Simulation summary

* LaYAsTe (R3m, No. 160): r2SCAN+rVV10 mean Bader charge (La) 1.55 e, mean Bader charge (Y) 1.76 e, mean Bader charge (As) -1.91 e, mean Bader charge (Te) -1.40 e
* Cs2NaCrBr6 (P-3m1, No. 164): r2SCAN+U+rVV10 mean Bader charge (Cs) 0.86 e, mean Bader charge (Na) 0.86 e, mean Bader charge (Cr) 1.49 e, mean Bader charge (Br) -0.68 e
* Pd14PtAg (Amm2, No. 38): DFT (r2SCAN) mean Bader charge (Pd) 0.00 e, mean Bader charge (Pt) -0.25 e, mean Bader charge (Ag) 0.19 e
* GdCo4B4 (P42/nmc, No. 137): DFT (r2SCAN) mean Bader charge (Gd) 1.62 e, mean Bader charge (Co) 0.03 e, mean Bader charge (B) -0.43 e
* AgSbCl6 (P42/m): r2SCAN+rVV10 mean Bader charge (Ag) 0.66 e, mean Bader charge (Sb) 2.34 e, mean Bader charge (Cl) -0.50 e
* ordered Hg0.5Zn0.5O (I-42d, No. 122): DFT (r2SCAN) mean Bader charge (Hg) 0.93 e, mean Bader charge (Zn) 1.30 e, mean Bader charge (O) -1.11 e
* K7CaY2B15O30 (R32, No. 155): DFT (r2SCAN) mean Bader charge (K) 0.89 e, mean Bader charge (Ca) 1.65 e, mean Bader charge (Y) 2.33 e, mean Bader charge (B) 2.42 e, mean Bader charge (O) -1.63 e
* Rb2Ti(IO3)6 (R-3, No. 148): DFT (r2SCAN) mean Bader charge (Rb) 0.90 e, mean Bader charge (Ti) 2.41 e, mean Bader charge (I) 2.72 e, mean Bader charge (O) -1.14 e
* Ho2OSeF2 (P63/m, No. 176): DFT (r2SCAN) mean Bader charge (Ho) 2.18 e, mean Bader charge (O) -1.39 e, mean Bader charge (Se) -1.32 e, mean Bader charge (F) -0.82 e
* Cd4SiSe6 (Cc): r2SCAN+rVV10 mean Bader charge (Cd) 0.84 e, mean Bader charge (Si) 2.30 e, mean Bader charge (Se) -0.94 e
* Nb32N3 (P2/m, No. 10): DFT (r2SCAN) mean Bader charge (Nb) 0.17 e, mean Bader charge (N) -1.77 e
* K2Sr3I8 (C2/m, No. 12): r2SCAN+rVV10 mean Bader charge (K) 0.85 e, mean Bader charge (Sr) 1.54 e, mean Bader charge (I) -0.79 e
* Li4Ce3Ge4 (Immm, No. 71): DFT (r2SCAN) mean Bader charge (Li) 0.83 e, mean Bader charge (Ce) 1.39 e, mean Bader charge (Ge) -1.88 e
* BaRh2Sn2 (P21/c): DFT (r2SCAN) mean Bader charge (Ba) 1.33 e, mean Bader charge (Rh) -0.87 e, mean Bader charge (Sn) 0.20 e
* V2FeNi (P4/mmm, No. 123): DFT (r2SCAN) mean Bader charge (V) 0.89 e, mean Bader charge (Fe) -0.79 e, mean Bader charge (Ni) -1.00 e
* Sc2Pd2Au (P4/mbm): DFT (r2SCAN) mean Bader charge (Sc) 1.65 e, mean Bader charge (Pd) -1.20 e, mean Bader charge (Au) -0.91 e
* Mg5Rh6Zn (Immm): DFT (r2SCAN) mean Bader charge (Mg) 1.59 e, mean Bader charge (Rh) -1.38 e, mean Bader charge (Zn) 0.33 e
* Ca2Au5Al2 (P4/mmm, No. 123): DFT (r2SCAN) mean Bader charge (Ca) 1.46 e, mean Bader charge (Au) -1.13 e, mean Bader charge (Al) 1.36 e
* KMg4Mn6O15 (Im-3m, No. 229): r2SCAN+U mean Bader charge (K) 0.90 e, mean Bader charge (Mg) 1.76 e, mean Bader charge (Mn) 1.88 e, mean Bader charge (O) -1.28 e
* LaCu4Ag (F-43m, No. 216): DFT (r2SCAN) mean Bader charge (La) 1.39 e, mean Bader charge (Cu) -0.25 e, mean Bader charge (Ag) -0.37 e
* Sr4P2O (P21/m, No. 11): r2SCAN+rVV10 mean Bader charge (Sr) 1.41 e, mean Bader charge (P) -2.07 e, mean Bader charge (O) -1.49 e
* BaAg2SiO4 (I-42m, No. 121): DFT (r2SCAN) mean Bader charge (Ag) 0.59 e, mean Bader charge (Ba) 1.57 e, mean Bader charge (Si) 3.29 e, mean Bader charge (O) -1.51 e
* K(H2SO4)(HSO4) (P21/c, No. 14): DFT (r2SCAN) mean Bader charge (K) 0.91 e, mean Bader charge (H) 0.67 e, mean Bader charge (S) 4.05 e, mean Bader charge (O) -1.38 e
* lithium dihydrogen phosphate (Pna21, No. 33): DFT (r2SCAN) mean Bader charge (Li) 0.91 e, mean Bader charge (H) 0.67 e, mean Bader charge (P) 3.88 e, mean Bader charge (O) -1.53 e
* Rh3PdGa4 (Pmmm, No. 47): DFT (r2SCAN) mean Bader charge (Rh) -0.66 e, mean Bader charge (Pd) -0.55 e, mean Bader charge (Ga) 0.63 e
* Ba3AlP3 (P21/c, No. 14): r2SCAN+rVV10 mean Bader charge (Ba) 1.33 e, mean Bader charge (Al) 2.05 e, mean Bader charge (P) -2.02 e
* Au2PoS (Cm, No. 8): r2SCAN+rVV10 mean Bader charge (Au) -0.05 e, mean Bader charge (Po) 0.52 e, mean Bader charge (S) -0.42 e
* La3CF5 (C2/c): DFT (r2SCAN) mean Bader charge (La) 2.03 e, mean Bader charge (C) -1.89 e, mean Bader charge (F) -0.84 e
* Y2RuGa8 (P4/mmm, No. 123): DFT (r2SCAN) mean Bader charge (Y) 1.50 e, mean Bader charge (Ru) -0.99 e, mean Bader charge (Ga) -0.25 e
* Rh3Pb2S2 (R-3m): DFT (r2SCAN) mean Bader charge (Rh) -0.06 e, mean Bader charge (Pb) 0.71 e, mean Bader charge (S) -0.62 e
* BaSr4Mg5 (P4/mmm): DFT (r2SCAN) mean Bader charge (Ba) 0.90 e, mean Bader charge (Sr) 1.13 e, mean Bader charge (Mg) -1.09 e
* MgRh2Ga2 (P4/mbm, No. 127): DFT (r2SCAN) mean Bader charge (Mg) 1.59 e, mean Bader charge (Rh) -1.08 e, mean Bader charge (Ga) 0.28 e